{"formula": "(10-10)-oriented CaGa15Sb15Te surface", "sg": "R3m", "xc": "r2SCAN+rVV10", "remark": "perhaps lowered by a distortion", "γ_surf [J/m2]": 0.7}
{"formula": "EuGa3Nb12O35F", "sg": "P1", "xc": "DFT (r2SCAN)", "remark": "the magnetic order is undecided", "magnetic moment [Bohr magnetons per atom]": 0.1}
{"formula": "yttrium fluoroselenide (YSeF)", "sg": "Cmcm", "case": "(041) surface", "xc": "DFT (r2SCAN)", "γ_surf [J/m2]": 0.5}
{"formula": "(10-11)-oriented BaSn3 surface", "sg": "P63/mmc", "xc": "r2SCAN+rVV10", "γ_surf [J/m2]": 0.5}